Q: What does HSE06 give for a neutral vacant Te site (Va_Te) in tetragonal TiPd9Te2 (P4/mmm) (24-atom cell, from the pure elements) (remark: doubtful: it includes the strain energy of another functional's geometry)?
A: The formation enthalpy is 2.03 eV.

Q: What does PBEsol give for a neutral vacant Co site (Va_Co) (site 3 of 3) in tetragonal Co3Pt (I4/mmm) (32-atom cell) (remark: doubtful: it relaxed to a cell whose proportions differ from the given one's by over 8%)?
A: The electronic density of states near the Fermi level (within about 0.4 eV) is 1.172 states/eV per atom, the spin polarization around the Fermi energy is -58.71 %, the net spin magnetisation per cell is 42.95 μ_B and the maximum spin magnetic moment on a single atom is 1.886 μ_B.

Q: What does MGGAC give for a sheet of ScBi2SbTe6 (Pm) (1 layer) (remark: doubtful)?
A: The ionization energy is 5.73 eV.

Q: What does PET-OMAD-S (machine-learned potential) give for the (100) surface of Nb8In (I4/mmm) (14.7 Å film)?
A: The γ_surf is 2.49 J/m^2.

Q: What does r2SCAN give for Cd substituting for Nb in monoclinic AlNbO4 (C2/m) (16.7% Cd)?
A: The calculated largest energy gap near the Fermi level is 2.564 eV and the calculated ε(lowest unoccupied) − ε(highest occupied) is 0.026 eV.

Q: What does r2SCAN give for a (100) film of CaPd4In2 (about 12 Å thick (on the ordered crystal's own axes), with Sr for the outermost Ca)?
A: The electronic density of states near the Fermi level (within about 0.2 eV) is 0.348 states/eV per atom.

Task: estimate the HSE06 result for the (110) cubic MnFe2Ga surface (Fm-3m) (7.9 Å film) (remark: not the ground state; doubtful).
Answer: electron work function 4.56 eV

Task: estimate the MACE-MPA-0 (machine-learned potential) result for a neutral vacant O site (Va_O) (next to 1 Cu) in tetragonal Ba2CuO4 (I4/mmm) (35-atom cell, from the pure elements).
Answer: formation enthalpy 0.93 eV

Q: What does HSE06 give for a neutral vacant Zn site (Va_Zn) (site 1 of 3) in orthorhombic Sr4Zn3Ga (Pmm2) (32-atom cell)?
A: The electronic density of states near the Fermi level (within about 0.4 eV) is 0.657 states/eV per atom.

Task: estimate the HSE06 result for the (11-20) rhombohedral MoGeO2 surface (R-3m) (8.4 Å film) (remark: doubtful: it includes the strain energy of another functional's geometry).
Answer: γ_surf 0.84 J/m^2

Q: What does AM05 give for CuMnSnSe4 (Imma)?
A: The electronic density of states near the Fermi level (within about 0.4 eV) is 0.380 states/eV per atom, the spin polarization around the Fermi energy is -4.14 % and the maximum spin magnetic moment on a single atom is 3.059 μ_B.

Task: estimate the WC result for the (10-10) hexagonal Mg3Y3CuGe2 surface (P-62m) (12.4 Å film).
Answer: electron work function 2.57 eV